Calculated properties

crystal & symmetry & case & functional & E_vac − E_F [eV] \\
\hline
Ba1 Ni2 Si1 & Pmmn & (100) surface plane, 8.0 Å thick layer & DFT (LDA) & 3.01 \\
Nb6PtGa & I4/mmm & (100) surface, 11.9 Å film & HSE12s & 4.64 \\
BaCaNi4Ge2 & P-6m2 & (11-20) surface, 8.1 Å film & HSE12s & 3.16 \\
Ag5 Hf1 Mg4 & P4/mmm & (110) surface plane, 9.0 Å thick layer & DFT-HSE06 & 3.96 \\